compound	space group	case	functional	remark	result
α-quartz SiO2	#154	C(Si)-V(Si) associate, charge -3, spin 1/2, about C1 symmetry, nucleus: Si with 4 O at 1.60 to 1.64 Å, 1.6 Å from the atom with the most spin	r2SCAN on HSE06 geometries	HSE06, which gave the structure, may spread the hole too far	net spin on the atom (in its Voronoi cell) 0.004 electrons
θ-Al2O3	-	V(Al) defect, charge -1, spin 1, on the Al site with 4 O at a mean 1.77 Å, about C2h symmetry, nucleus: Al with 4 O at 1.73 to 1.80 Å, 3.2 Å from the atom with the most spin, mean of 2 alike	PBEsol on HSE06 geometries	-	net spin on the atom (in its Voronoi cell) -0.001 electrons
diamond cubic Si	Fd-3m	Mn on Si's site, charge +1, spin 1, about Td symmetry, nucleus: Si with 3 Si at 2.35 Å and 1 Mn at 2.49 Å, 2.49 Å from the atom with the most spin, mean of 4 alike	PBEsol on HSE06 geometries	may be spin-contaminated	net spin on the atom (in its Voronoi cell) -0.121 electrons
4H-SiC	-	P(Si)-V(Si) associate, 4H polytype, charge 0, spin 3/2, on the hexagonal site of Si and the quasi-cubic site of Si, about Cs symmetry, nucleus: Si with 4 C at 1.84 to 1.91 Å, 1.84 Å from the atom with the most spin, mean of 2 alike	r2SCAN on HSE06 geometries	-	net spin on the atom (in its Voronoi cell) 0.008 electrons
zinc-blende SiGe	#216	C(Si)-V(Si) associate, an ordered alloy, charge +1, spin 1/2, about Cs symmetry, nucleus: Ge with 3 Si at 2.40 to 2.43 Å, 4.16 Å from the atom with the most spin	PBEsol on HSE06 geometries	sensitive to the k-mesh	net spin on the atom (in its Voronoi cell) 0.133 electrons
monoclinic HfO2	#14	In(Hf)-V(O) associate, charge 0, spin 1/2, on the O site with 3 Hf at a mean 2.08 Å, about C1 symmetry, nucleus: Hf with 6 O at 1.99 to 2.22 Å, 3.26 Å from the atom with the most spin	HSE	this charge is never the stable one	net spin on the atom (in its Voronoi cell) 0.105 electrons; net s spin on the atom (in its PAW sphere) 0.002 electrons; net p spin on the atom (in its PAW sphere) 0.003 electrons; net d spin on the atom (in its PAW sphere) 0.036 electrons
HfSiO4	#141	N(O) defect, charge +3, spin 1, about C1 symmetry, nucleus: Si with 4 O at 1.58 to 1.77 Å, 2.4 Å from the atom with the most spin	PBEsol on HSE06 geometries	this charge is never the stable one; a lower, rearranged state exists	net spin on the atom (in its Voronoi cell) 0.023 electrons
β-Si3N4	#176	Si(N)-H(i) associate, charge +1, spin 1/2, on the N site with 3 Si at a mean 1.74 Å, about Cs symmetry, nucleus: Si with 3 N at 1.72 to 1.75 Å and 1 Si at 2.19 Å, 2.19 Å from the atom with the most spin, mean of 2 alike	PBEsol on HSE06 geometries	this charge is never the stable one	net spin on the atom (in its Voronoi cell) 0.033 electrons
ZnGaInO4	#10	Hf(In)-V(Zn) associate, Ga and Zn ordered in rows, charge 0, spin 1/2, on the In site with 6 O at a mean 2.19 Å, about C1 symmetry, nucleus: Ga with 4 O at 1.84 to 1.88 Å, 2.42 Å from the atom with the most spin	r2SCAN on HSE06 geometries	this charge is never the stable one	net spin on the atom (in its Voronoi cell) -0.006 electrons
wurtzite AlN	-	Si(N) defect, charge +2, spin 3/2, about C3v symmetry, nucleus: Si with 4 Al at 2.39 to 2.42 Å, part of the defect and with the most spin	DD-PBE0 on HSE06 geometries	-	net spin on the atom (in its Voronoi cell) 1.447 electrons
C-type Y2O3	-	V(O)-V(O) associate, charge +1, spin 1/2, about C2 symmetry, nucleus: Y with 5 O at 2.21 to 2.29 Å, 4.15 Å from the atom with the most spin, mean of 2 alike	PBEsol on HSE06 geometries	-	net spin on the atom (in its Voronoi cell) 0.076 electrons
monoclinic ZrO2	#14	V(O)-H(i) associate, charge -2, spin 1/2, on the O site with 4 Zr at a mean 2.21 Å, about C1 symmetry, nucleus: Zr with 6 O at 2.11 to 2.29 Å, with the most spin	PBEsol on HSE06 geometries	-	net spin on the atom (in its Voronoi cell) 0.230 electrons
wurtzite GaN	-	Ge(N) defect, charge +2, spin 3/2, about C3v symmetry, nucleus: Ga with 4 N at 1.92 to 1.96 Å, 5.0 Å from the atom with the most spin, mean of 6 alike	PBEsol on HSE06 geometries	-	net spin on the atom (in its Voronoi cell) 0.009 electrons